With PBEsol, we obtain for Hf2Zr4Pb2SnC4 (P-6m2) a bulk modulus of 123 GPa.
Calculations on the (102) surface of Y5Ag2Sb (I4/mcm) with r2SCAN+rVV10 yield a work function of 3.2 eV.
Calculations on the (0001) surface plane of Hf3ZrAsN4Te (P3m1) with r2SCAN yield a surface energy of 0.5 J/m2.
With r2SCAN+U, we obtain for Cu2Ti5O11 (P1) a shear modulus of 36 GPa and a Young's modulus of 94 GPa.
With r2SCAN, we obtain for the (01-2) surface plane of Cs6Pb5InBr18 (P-1) a surface energy of 0.1 J/m2.
With PBEsol, we obtain for Fe4Ni5Al10 (I4/m) a shear modulus of 106 GPa and a Young's modulus of 263 GPa.
With r2SCAN+rVV10, we obtain for GdAgHg2Cd12S16 (I-42m) (remark: the magnetic order is undecided) a largest atomic moment of 6.97 μB, a magnetisation of 0.10 T and a lead of parallel spins over the best other order of -2 meV per magnetic atom.
Calculations on ThAu2Al2 (P4/nmm) with r2SCAN yield a magnetic moment of 0.0 μB/atom.
With HSE06, we obtain for Ni5Sb4O15 (P-3) a calculated least direct gap of 1.45 eV, a density of 6.69 g/cm³ and an energy above competing phases of 57 meV/atom.
Calculations on Sr16AgZr7O32 (P-1) with r2SCAN0 yield a volume of 15 Å³/atom.
Calculations on Cs2RbAl2AsSe3 (P2_12_12_1) with r2SCAN+rVV10 yield a bulk modulus of 20 GPa.
With r2SCAN, we obtain for Ag8HgV7F48 (P21/m) (remark: the magnetic order is undecided) a largest atomic moment of 0.47 μB and a magnetisation of 0.01 T.
Calculations on the (10-10) surface plane of Ta2Co3Ga (P6_3/mmc) with r2SCAN yield a work function of 4.6 eV.
With r2SCAN+rVV10, we obtain for Na2Ca2Y3Bi4Se2 (R-3m) (no spin) a density of 5.98 g/cm³, a cohesive energy of 3.96 eV/atom and a states at Fermi level of 0.183 per eV per atom.
Calculations on La2Cu2In (P4/mbm) with r2SCAN yield a magnetic moment of 0.0 μB/atom.
With r2SCAN+rVV10, we obtain for Ba4Hf3O8(O2)2 (C2/m) a bulk modulus of 129 GPa.